Computed values

Np₂URb₃Se₆ [C2/m], recoil-free γ-ray resonance absorption by neptunium-237 by r2SCAN+rVV10 => isomer shift against NpAl2 (Np) 25 mm/s
NpScBa₂O₆ [Fm3̄m], recoil-free γ-ray resonance absorption by neptunium-237 by r2SCAN => isomer shift against NpAl2 (Np) -40 mm/s
CsRb2NpCl6 [P21/c], 237Np Mössbauer spectrum by r2SCAN => isomer shift against NpAl2 (Np) 30 mm/s
Cs2Sr2NpS6 [C2/m], 237Np Mössbauer spectrum by r2SCAN+rVV10 => isomer shift against NpAl2 (Np) -35 mm/s
NpPa₂K₂Se₆ [C2/m], recoil-free γ-ray resonance absorption by neptunium-237 by r2SCAN+rVV10 => isomer shift against NpAl2 (Np) 23 mm/s
NpScLi₂S₄ [P2/m], recoil-free γ-ray resonance absorption by neptunium-237 by r2SCAN => isomer shift against NpAl2 (Np) 16 mm/s
Np₃YK₄Se₈ [R3̄m], recoil-free γ-ray resonance absorption by neptunium-237 by r2SCAN+rVV10 => isomer shift against NpAl2 (Np) 24 mm/s
MoNpCd₂O₈ [Cmmm], recoil-free γ-ray resonance absorption by neptunium-237 by r2SCAN => isomer shift against NpAl2 (Np) -54 mm/s
NpLiSeS [R3m], recoil-free γ-ray resonance absorption by neptunium-237 by r2SCAN => isomer shift against NpAl2 (Np) 23 mm/s
Li2NpSnBr8 [P-1], 237Np Mössbauer spectrum by r2SCAN => isomer shift against NpAl2 (Np) -1 mm/s
Li2BaNpF8 [C2], 237Np Mössbauer spectrum by r2SCAN => isomer shift against NpAl2 (Np) -6 mm/s
RbCaNpCl6 [P-31c], 237Np Mössbauer spectrum by r2SCAN => isomer shift against NpAl2 (Np) 29 mm/s